formula  space group  measured  functional  remark  result
Cl3La3O6U  P6_3/m  -  r2SCAN meta-GGA  without LO-TO splitting  highest-frequency Γ mode without LO–TO splitting 704 cm⁻¹
zinc silicate-V  Imma  Zn2SiO4 (willemite, R-3): static permittivity = 6.5 (ceramic, microwave frequency, up to 97% dense, sintered at 1340 C)  r2SCAN meta-GGA  -  static dielectric constant 11.7